Calculated properties

[r²SCAN] AlIn2AsSb2 [C2/m]: density of states within about 0.4 eV of the Fermi energy = 0.306 states/eV per atom
[LDA] Zr5Hf2N7 [C2/m]: density of states within about 0.4 eV of the Fermi energy = 0.314 states/eV per atom
[LDA] YBCO (YBa2Cu3O7), -4.5% biaxial strain in the (010) plane, other dimensions held: density of states within about 0.4 eV of the Fermi energy = 0.315 states/eV per atom
[WC] Sn4Cu3Au4Pd [C2/m], [010] axis strained uniaxially by +1.6%: density of states within about 0.4 eV of the Fermi energy = 0.355 states/eV per atom